reconstructed bare β-Si3N4(0001) after substitution of Br for N (0.7 N sites per nm², 3 Br per site), lateral cell area of 1.50 nm²
functional: HSE06//r2SCAN+rVV10
remark: a rebuilt layer, which a real surface needn't reach
E_VBM − E_vac for the upper half of the slab: -7.10 eV
conduction band edge of the slab's upper half on the absolute (vacuum) scale: -3.08 eV

low-cristobalite SiO2(101) carrying 4.9 single (Q³) SiOH groups per 100 Å², reaction In-O-H* + SiCl4 → In-O-SiCl3* + HCl (next cycle's ligand exchange; following O-H* + InMe3 → O-InMe2* + CH4 and then O-InMe2* + H2O → O-InMe(OH)* + CH4 and then O-InMe(OH)* + H2O → O-In(OH)2* + CH4; the grafted In is bonded to one O and one OH of the surface), periodic cell with a 1.63 nm² cross section
functional: r2SCAN+rVV10
remark: other bonds change too; the starting surface has a lower form
final-state Si–O bond length (new bond): 1.59 Å
final-state H–O bond length (new bond): 0.97 Å